{"compound": "UZn2P2O10", "space_group": "C2/m", "method": "PET-OMat-S (machine-learned potential)", "bulk modulus [GPa]": 90}
{"compound": "hexagonal close-packed Ni", "system": "[0001], [11̄00] shear strain component = +2.25%", "method": "r2SCAN+SOC", "magnetic moment [μB per atom]": 0.70, "observed": "unstrained Ni (fcc, Fm-3m): saturation moment per atom 0.616 μB (ground state, T = 0)"}
{"compound": "Au₃Ni₄", "space_group": "C2/m", "method": "r2SCAN", "volume [Å³ per atom]": 13.6}
{"compound": "In₆MoO₁₂", "space_group": "R3̄", "method": "r2SCAN", "volume [Å³ per atom]": 12.4}
{"compound": "Ba2CoPtN", "space_group": "P4/mmm", "system": "at 6 GPa", "method": "HISS", "density of states within about 0.4 eV of the Fermi level [states/eV per atom]": 0.063, "largest spin moment on one atom [μB]": 1.717}
{"compound": "ScCuPb", "space_group": "P6̄2m", "system": "(101̄0) in-plane biaxial strain of +1.6%, no out-of-plane cell relaxation", "method": "PBEsol", "calculated band gap [eV]": 0.00}
{"compound": "MgTi₃Fe₄", "space_group": "R3̄m", "method": "SevenNet-0 (machine-learned potential)", "bulk modulus [GPa]": 150}
{"compound": "Y₂Al₃Si₂", "space_group": "C2/m", "method": "r2SCAN", "shortest distance from Si to its first shell of neighbours [Å]": 2.374, "longest distance from Si to its first shell of neighbours [Å]": 2.998}
{"compound": "PtNb2Se6", "space_group": "C2/m", "system": "at 1 GPa", "method": "r2SCAN+D3(BJ)", "volume [Å³ per atom]": 21.4}
{"compound": "CaAsF", "space_group": "Cmcm", "method": "r2SCAN", "density [g/cm³]": 4.073, "mean distance to the nearest neighbour [Å]": 2.341, "lattice constant a [Å]": 3.937, "lattice constant b [Å]": 13.28, "lattice constant c [Å]": 4.181, "mean distance from the Ca site to its 4 nearest neighbours [Å]": 2.384}
{"compound": "PdAuAl2", "space_group": "Fm-3m", "method": "PET-MAD-S 1.6 (machine-learned potential)", "volume [Å³ per atom]": 15.0}
{"compound": "La₄N₂O₃", "space_group": "C2/m", "system": "biaxially strained by +1.6% in the (001) plane", "method": "HSE06", "calculated band gap [eV]": 2.75}